Within revPBE, CdZnGe2O6 [R3, rhombohedral] (remark: doubtful) is found to have a hole mass (harmonic mean over directions) of 2.906 m_e.

Mg2YTaO6 [P4/mmm, tetragonal] was studied in DFT (PBEsol) (remark: doubtful), where its hole mass (harmonic mean over directions) equals 1.916 m_e.

MgPb3O4 [I4mm, tetragonal] (+2.25% biaxial strain parallel to (001)) was studied in DFT (PBE) (remark: doubtful), where its hole mass (harmonic mean over directions) equals 2.434 m_e.

Within GLLB-SC, TaNbO5 [Pm] (-2.25% uniaxial strain along [100]) (remark: doubtful) is found to have a hole mass (harmonic mean over directions) of 2.612 m_e.

Within DFT (PBE), GaAlN2 [P3m1, trigonal] ((0001) in-plane biaxial strain of -3.6%, no out-of-plane cell relaxation) is found to have a hole mass (harmonic mean over directions) of 0.715 m_e, an energy relative to the unstrained cell of 46.44 meV/atom and a mean in-plane stress, positive in tension of -19.72 GPa.

Within r2SCAN meta-GGA, BaSrHf2O6 [Imm2, orthorhombic] (+3.38% shear deformation between [100] and [010]) (remark: doubtful) is found to have a hole mass (harmonic mean over directions) of 2.365 m_e.

Within r2SCAN meta-GGA, Be2YN2Cl [P-6m2, hexagonal] (remark: doubtful) is found to have a hole mass (harmonic mean over directions) of 1.197 m_e.

Within r2SCAN meta-GGA, CaSrHfSnO6 [Pmmm, orthorhombic] (remark: doubtful) is found to have a hole mass (harmonic mean over directions) of 1.210 m_e.

Within DFT (PBEsol), Cd7S4Se3 [R3m, rhombohedral] is found to have a hole mass (harmonic mean over directions) of 0.266 m_e.

Within DFT (PBE), lithium niobite (LiNbO2) (under uniaxial strain of -3.6% in the [0001] direction, other dimensions fixed) is found to have a hole mass (harmonic mean over directions) of 0.614 m_e, an energy relative to the unstrained cell of 10.83 meV/atom and a uniaxial stress, positive in tension of -9.582 GPa.

Within AM05, Mg2SnZnO4 [I4mm, tetragonal] (at p = 6 GPa) (remark: doubtful) is found to have a hole mass (harmonic mean over directions) of 1.420 m_e.

Within r2SCAN meta-GGA, Ba2YPaO6 [Fm-3m] (at 2.5 GPa) (remark: doubtful) is found to have a hole mass (harmonic mean over directions) of 0.999 m_e.